First-principles data

HSE06 predicts that Ga4Ge3O12 in C2/m has a magnetic moment of 0.00 μB per atom.